{"compound": "In4AlP4As", "space_group": "R3m", "system": "+2% isotropic strain within the (11-20) plane", "method": "CAM-B3LYP", "remark": "doubtful: the k-mesh, or the interpolation on it, may be too coarse", "calculated Eg (direct) [eV]": 4.191}
{"compound": "BaCa2ZnSi2O8", "space_group": "P-3m1", "method": "HSE06", "calculated Eg (direct) [eV]": 6.356}
{"compound": "ordered Ga0.625Al0.375As", "space_group": "Amm2", "method": "HSE06", "calculated Eg (direct) [eV]": 1.863}
{"compound": "C6H11NO5", "space_group": "P1", "system": "under uniaxial strain of +1.5% in the [010] direction, other dimensions fixed", "method": "HSE06+D3(BJ)", "calculated Eg (direct) [eV]": 6.797}